{"compound": "O vacancy with 2 Al substituting for 2 neighboring Hf near the a-HfO2/a-In2O3 interface", "system": "in the amorphous HfO2, 1.0 Å away from interface 1", "method": "HISS", "remark": "one site in one model; a metastable level in HSE06; the same calculation in HSE06 missed its lab check", "(+2/+1) charge transition level above the VBM of amorphous In2O3 [eV]": 2.01, "(+1/0) charge transition level above the VBM of amorphous In2O3 [eV]": 1.52}